DFT results

When AgSn2 intermetallic (space group I4/mcm) is calculated with PET-OMat-S (machine-learned potential), the ΔH_f is -0.01 eV/atom. When CdIn4Sb4Se (space group R3m) is calculated with optB88-vdW (remark: doubtful: it includes the strain energy of another functional's geometry), the ΔH_f is -0.17 eV/atom. When MoW2AlN4 (molybdenum tungsten aluminum nitride) (space group P3m1) is calculated with PET-OMat-S (machine-learned potential), the ΔH_f is -0.45 eV/atom. We ran vdW-DF3-opt1 on Zr3HfC2As2 (space group P3m1) (remark: doubtful: it includes the strain energy of another functional's geometry) and found that its ΔH_f is -1.08 eV/atom. We ran AM05 on Al3Hf6CN2 (space group C2/m) and found that its ΔH_f is -1.05 eV/atom. When Sr2AuCu intermetallic (space group Amm2) is calculated with HSE06 (remark: doubtful: it includes the strain energy of another functional's geometry), the ΔH_f is -0.40 eV/atom. We ran r²SCAN on indium gallium zinc oxide (space group Imma) and found that its ΔH_f is -1.85 eV/atom. When Hf2CAs (space group P6_3/mmc) is calculated with HSE06, the ΔH_f is -1.11 eV/atom. When InMoOCl4 (space group C2) is calculated with r²SCAN (remark: doubtful: it includes the strain energy of another functional's geometry), the ΔH_f is -1.31 eV/atom. We ran rVV10 on Sn4ZrS5Se5 (space group P3m1) and found that its ΔH_f is -0.61 eV/atom. When RbNa2H3 (rubidium sodium hydride) (space group Immm) is calculated with RPA@r²SCAN, the ΔH_f is -0.29 eV/atom. We ran N12 on Hg2CdZnSeS2Te (space group Pm) and found that its ΔH_f is -0.30 eV/atom. When Fe2LiIO6 (space group R3) is calculated with r²SCAN+rVV10, the ΔH_f is -1.31 eV/atom. When FeAu (space group P4/nmm) is calculated with PBEsol, the ΔH_f is 0.11 eV/atom. We ran r²SCAN on Ca2IrCuC (calcium iridium copper carbide) (space group P4/mmm) and found that its ΔH_f is -0.23 eV/atom. We ran SevenNet-l3i5 (machine-learned potential) on MoRu3Al2 intermetallic (space group P4/mmm) and found that its ΔH_f is -0.46 eV/atom.